Simulation summary

| Formula | Space group | Case | Method | Result |
|---|---|---|---|---|
| Zr2PdPt3Al2 | P3m1, no. 156 | - | PBEsol | electrical resistivity at 300 K 27.4 μΩ·cm |
| B2NP | P3m1, no. 156 | biaxial ε∥ = +2%, (10-10) plane | optB88-vdW | E_strained − E_unstrained 11.84 meV per atom; ⟨σ∥⟩ (tension positive) 10.09 GPa |